crystal & case & functional & remark & hole capture barrier E$_b$ (classical, CCD, initial charge state q = +2) [eV] & nonradiative hole capture barrier in the Marcus approximation, charge state +2 before capture [eV] \\
\hline
4H-CSi & Mo$_{i}$ center, net spin 3 μB at charge +3 and 2 μB at charge +2 & HISS & the spin is unsure; such barriers missed their lab check, and real ones can be far lower & 0.04 & 0.04 \\